At the DFT (PBEsol) level, ZnSiO3 (Pnma) (remark: without LO-TO splitting) shows a highest phonon wavenumber at q = 0 (without LO–TO splitting) of 817 cm^-1.

At the rev-vdW-DF2 level, 1T-HfSe2 (under biaxial strain of +3% in the (0001) plane, other dimensions fixed) shows a lowest optical phonon frequency at Γ (imaginary shown as negative) of 88.07 cm^-1.

According to DFT (PBE), WMoGe2Si2 (#99) (uniaxial strain ∥ [110]: +1%) has a calculated electronic band gap of 0.00 eV.

At the r2SCAN meta-GGA level, In2GaYN4 (Pm) shows a hole eff. mass (directional harmonic avg.) of 1.925 m_e.

At the r2SCAN meta-GGA level, Sr2ZrTiO6 (#123) shows a calculated lowest direct band-gap energy E_dir of 2.554 eV.

According to DFT (PBEsol), TiRuIrAl (P4mm) (+3.6% biaxial strain in the (110) plane, other dimensions held) has a lowest optical phonon frequency at Γ (imaginary shown as negative) of 117.2 cm^-1.

According to CHGNet 0.3.0+D3(BJ) (machine-learned potential), AlIn2Ga3As6 (#157) (+1.5% [11-20]/[0001] shear strain) has a total energy per atom referenced to zero strain of 0.024 meV/atom and a shear stress τ of 0.070 GPa.

According to PET-OMat-S (machine-learned potential), Pb2GeSi5 (#35) has a formation energy of 0.29 eV per atom.